Relaxed structures from a DFT study of Al on Ti's site next to N on O's site in TiO2 (I41/amd)

They can include metastable forms, forms that only their symmetry keeps from distorting, and reference structures, such as a clean host or a free molecule. Many lattices were held, and may come from another functional. Learned potentials proposed many of the starting structures, and made any amorphous part.

A supercell with the defect (1 Al, 1 N, 47 O and 23 Ti atoms, charge +1, net moment 1 μB), relaxed in r2SCAN:
72
Lattice="0 0 -9.5809 7.5551 -7.5551 0 -9.4438 -1.8888 4.7904" pbc="T T T"
Ti -0.004 -0.931 -8.394
Al 3.767 -4.383 -8.057
O -1.923 -0.864 -7.993
O 1.912 -4.605 -7.904
O -0.001 -4.746 -6.374
O -3.772 -0.986 -6.363
O -0.006 -0.955 -6.411
O 3.774 -4.646 -6.289
Ti 1.893 -8.421 -5.996
Ti -1.877 -4.742 -5.994
Ti -1.87 -0.97 -5.993
Ti 1.865 -4.679 -5.937
O -1.951 -6.629 -5.579
O 1.881 -6.587 -5.591
O 5.671 -6.63 -5.604
O -1.895 -2.854 -5.588
O -5.665 -2.793 -5.619
O 1.835 -2.803 -5.543
O -5.657 -4.696 -4.069
O -1.903 -8.494 -4.004
O 1.852 -8.501 -4.022
O -1.891 -4.727 -3.997
O 1.881 -4.711 -3.964
O -1.835 -0.976 -4.025
Ti 5.701 -6.675 -3.622
Ti -1.974 -6.616 -3.586
Ti 1.809 -6.588 -3.612
Ti -1.863 -2.867 -3.598
Ti -5.686 -2.798 -3.586
Ti 1.901 -2.807 -3.572
O 3.781 -6.676 -3.325
O -0.037 -6.587 -3.205
O -7.557 -2.837 -3.183
O -3.776 -2.822 -3.154
O 0.001 -2.834 -3.169
O -3.816 -6.542 -3.119
O 1.874 -6.715 -1.669
O 5.683 -6.739 -1.669
O -1.887 -6.622 -1.594
O -5.667 -2.841 -1.611
O -1.893 -2.818 -1.593
O 1.892 -2.809 -1.587
Ti 3.779 -6.825 -1.428
Ti -3.757 -6.652 -1.18
Ti -0.007 -6.594 -1.213
Ti -3.763 -2.919 -1.22
Ti -7.563 -2.813 -1.186
Ti 0.003 -2.835 -1.184
O 3.775 -4.824 -1.077
O -0.027 -8.494 -0.791
O -3.744 -4.725 -0.757
O 0.048 -4.718 -0.791
O 0.033 -0.94 -0.784
O -3.784 -0.962 -0.637
N 3.768 -5.548 0.049
O -3.757 -6.658 0.812
O 0.052 -6.589 0.777
O -7.488 -2.808 0.806
O -0.052 -2.826 0.796
O -3.779 -2.929 0.874
Ti 0.016 -8.467 1.185
Ti 0.077 -4.71 1.221
Ti -3.743 -4.858 1.259
Ti -3.774 -1.219 1.268
O -1.855 -8.484 1.582
O 1.942 -8.381 1.592
O -5.664 -4.751 1.61
O -1.873 -4.766 1.623
O 0.014 -8.484 3.168
O -3.782 -4.745 3.201
Ti -1.871 -8.505 3.576
Ti -5.673 -4.578 3.573

A supercell with the defect (1 Al, 1 N, 47 O and 23 Ti atoms, charge +1, net moment 1 μB), relaxed in HSE06:
72
Lattice="0 0 -9.5809 7.5551 -7.5551 0 -9.4438 -1.8888 4.7904" pbc="T T T"
Ti -0.005 -0.931 -8.394
Al 3.767 -4.376 -8.065
O -1.92 -0.892 -7.979
O 1.9 -4.605 -7.892
O -0.005 -4.742 -6.38
O -3.771 -0.98 -6.371
O -0.005 -0.954 -6.418
O 3.774 -4.651 -6.301
Ti 1.893 -8.415 -5.999
Ti -1.877 -4.741 -5.991
Ti -1.87 -0.968 -5.991
Ti 1.864 -4.678 -5.942
O -1.945 -6.628 -5.566
O 1.878 -6.588 -5.583
O 5.675 -6.63 -5.595
O -1.895 -2.853 -5.575
O -5.665 -2.789 -5.615
O 1.845 -2.805 -5.536
O -5.661 -4.687 -4.081
O -1.913 -8.496 -4.01
O 1.855 -8.501 -4.03
O -1.89 -4.726 -4.003
O 1.879 -4.712 -3.975
O -1.836 -0.974 -4.031
Ti 5.701 -6.676 -3.621
Ti -1.965 -6.614 -3.584
Ti 1.81 -6.588 -3.609
Ti -1.859 -2.867 -3.596
Ti -5.69 -2.791 -3.579
Ti 1.901 -2.811 -3.574
O 3.784 -6.678 -3.31
O -0.033 -6.59 -3.194
O -7.557 -2.831 -3.174
O -0.001 -2.837 -3.159
O -3.803 -6.537 -3.106
O -3.775 -2.825 -3.142
O 1.875 -6.712 -1.68
O 5.684 -6.736 -1.679
O -1.882 -6.625 -1.599
O -5.667 -2.838 -1.621
O -1.893 -2.822 -1.598
O 1.891 -2.804 -1.598
Ti 3.781 -6.819 -1.421
Ti -3.756 -6.653 -1.186
Ti -0.006 -6.598 -1.208
Ti -3.758 -2.927 -1.224
Ti -7.565 -2.814 -1.184
Ti 0.006 -2.837 -1.181
O 3.773 -4.826 -1.086
O -0.023 -8.495 -0.78
O -3.745 -4.725 -0.754
O 0.046 -4.719 -0.78
O 0.03 -0.94 -0.773
O -3.781 -0.954 -0.62
N 3.769 -5.53 0.034
O -3.76 -6.656 0.802
O 0.056 -6.592 0.771
O -7.504 -2.811 0.795
O -0.043 -2.828 0.786
O -3.775 -2.936 0.865
Ti 0.011 -8.472 1.188
Ti 0.073 -4.711 1.221
Ti -3.744 -4.865 1.26
Ti -3.773 -1.239 1.272
O -1.856 -8.484 1.593
O 1.94 -8.41 1.605
O -1.877 -4.768 1.635
O -5.668 -4.739 1.617
O 0.012 -8.48 3.162
O -3.784 -4.745 3.19
Ti -1.871 -8.505 3.58
Ti -5.675 -4.558 3.569

A supercell with the defect (1 Al, 1 N, 47 O and 23 Ti atoms, charge +1, net moment 1 μB), relaxed in PBEsol:
72
Lattice="0 0 -9.5809 7.5551 -7.5551 0 -9.4438 -1.8888 4.7904" pbc="T T T"
Ti -0.003 -0.933 -8.394
Al 3.768 -4.382 -8.06
O -1.919 -0.879 -7.99
O 1.908 -4.611 -7.903
O -0.002 -4.742 -6.373
O -3.771 -0.979 -6.363
O -0.005 -0.953 -6.411
O 3.774 -4.644 -6.282
Ti 1.893 -8.417 -5.999
Ti -1.878 -4.747 -5.993
Ti -1.867 -0.976 -5.993
Ti 1.864 -4.677 -5.932
O -1.955 -6.63 -5.577
O 1.877 -6.584 -5.587
O 5.668 -6.634 -5.601
O -1.901 -2.856 -5.585
O -5.666 -2.781 -5.62
O 1.83 -2.8 -5.544
O -5.656 -4.689 -4.083
O -1.899 -8.497 -4.004
O 1.857 -8.499 -4.021
O -1.887 -4.731 -3.997
O 1.884 -4.709 -3.963
O -1.833 -0.981 -4.023
Ti 5.695 -6.682 -3.619
Ti -1.973 -6.62 -3.584
Ti 1.81 -6.588 -3.609
Ti -1.865 -2.871 -3.596
Ti -5.685 -2.795 -3.586
Ti 1.897 -2.803 -3.574
O 3.781 -6.675 -3.323
O -0.035 -6.588 -3.202
O -7.555 -2.838 -3.182
O -3.776 -2.829 -3.152
O -0.001 -2.84 -3.169
O -3.812 -6.55 -3.12
O 1.874 -6.713 -1.665
O 5.683 -6.734 -1.666
O -1.888 -6.625 -1.593
O -5.666 -2.838 -1.611
O -1.895 -2.816 -1.592
O 1.888 -2.797 -1.591
Ti 3.779 -6.831 -1.423
Ti -3.754 -6.658 -1.175
Ti -0.005 -6.594 -1.212
Ti -3.763 -2.923 -1.218
Ti -7.56 -2.811 -1.187
Ti 0.003 -2.836 -1.185
O 3.77 -4.802 -1.099
O -0.029 -8.493 -0.79
O -3.744 -4.728 -0.754
O 0.045 -4.718 -0.79
O 0.025 -0.94 -0.783
O -3.782 -0.964 -0.629
N 3.768 -5.522 0.016
O -3.753 -6.664 0.811
O 0.056 -6.59 0.777
O -7.487 -2.808 0.804
O -0.044 -2.828 0.795
O -3.778 -2.938 0.875
Ti 0.012 -8.466 1.187
Ti 0.076 -4.71 1.223
Ti -3.741 -4.865 1.26
Ti -3.773 -1.23 1.275
O -1.856 -8.489 1.584
O 1.941 -8.39 1.594
O -5.665 -4.753 1.606
O -1.872 -4.771 1.623
O 0.013 -8.481 3.169
O -3.781 -4.741 3.199
Ti -1.87 -8.507 3.575
Ti -5.674 -4.562 3.561

A supercell with the defect (1 Al, 1 N, 47 O and 23 Ti atoms, charge +1, net moment 1 μB), relaxed in RPBE:
72
Lattice="0 0 -9.5809 7.5551 -7.5551 0 -9.4438 -1.8888 4.7904" pbc="T T T"
Ti -0.009 -0.932 -8.396
Al 3.765 -4.402 -8.056
O -1.929 -0.815 -8.009
O 1.911 -4.606 -7.917
O 0 -4.756 -6.363
O -3.771 -0.993 -6.351
O -0.008 -0.959 -6.406
O 3.772 -4.641 -6.276
Ti 1.899 -8.415 -5.998
Ti -1.878 -4.743 -5.997
Ti -1.869 -0.969 -5.996
Ti 1.863 -4.673 -5.93
O -1.96 -6.633 -5.592
O 1.888 -6.583 -5.6
O 5.665 -6.63 -5.615
O -1.897 -2.856 -5.604
O -5.664 -2.794 -5.634
O 1.82 -2.799 -5.548
O -5.646 -4.704 -4.062
O -1.88 -8.495 -3.998
O 1.844 -8.503 -4.015
O -1.896 -4.729 -3.988
O 1.883 -4.709 -3.951
O -1.828 -0.978 -4.02
Ti 5.7 -6.679 -3.619
Ti -1.984 -6.623 -3.589
Ti 1.802 -6.588 -3.61
Ti -1.865 -2.871 -3.6
Ti -5.686 -2.801 -3.589
Ti 1.905 -2.801 -3.568
O 3.781 -6.676 -3.342
O -0.041 -6.578 -3.219
O -7.557 -2.852 -3.195
O -3.777 -2.814 -3.165
O 0.002 -2.827 -3.18
O -3.823 -6.57 -3.134
O 5.686 -6.751 -1.659
O 1.87 -6.73 -1.661
O -1.892 -6.614 -1.587
O -5.668 -2.842 -1.602
O -1.894 -2.819 -1.585
O 1.893 -2.815 -1.574
Ti 3.779 -6.841 -1.435
Ti -3.757 -6.655 -1.174
Ti -0.01 -6.588 -1.216
Ti -3.764 -2.918 -1.219
Ti -7.559 -2.809 -1.19
Ti 0.002 -2.832 -1.187
O 3.77 -4.838 -1.068
O -0.04 -8.493 -0.804
O -3.745 -4.723 -0.76
O 0.059 -4.716 -0.804
O 0.04 -0.942 -0.796
O -3.784 -0.975 -0.65
N 3.76 -5.58 0.055
O -3.751 -6.661 0.822
O 0.042 -6.583 0.781
O -7.454 -2.802 0.819
O -0.076 -2.824 0.807
O -3.787 -2.921 0.897
Ti 0.023 -8.463 1.182
Ti 0.079 -4.709 1.221
Ti -3.744 -4.856 1.262
Ti -3.774 -1.2 1.267
O -1.85 -8.486 1.568
O 1.953 -8.319 1.576
O -5.663 -4.765 1.601
O -1.873 -4.763 1.613
O 0.021 -8.489 3.172
O -3.782 -4.758 3.216
Ti -1.864 -8.504 3.569
Ti -5.672 -4.582 3.579
